| compound | case | theory | remark | E_a(vacancy hop) − E_a(Ir self-hop), from barrier difference minus vacancy binding [eV] |
|---|---|---|---|---|
| V atom occupying an Ir site in amorphous Ir45Ta55 | avg. over sites | RPBE on r2SCAN geometries | the same calculation in r2SCAN missed its lab check; a learned potential made the glass; some hops end in hardly any well; only 2 sites gave a value; sites were chosen for an easy hop of the host's atom | 0.15 |